First-principles data

Q: What does MACE-MPA-0 (machine-learned potential) give for PbZn₃Se₄ (space group P4̄3m) (remark: without LO-TO splitting)?
A: The maximum zone-center phonon frequency (no LO-TO splitting) is 170 cm⁻¹.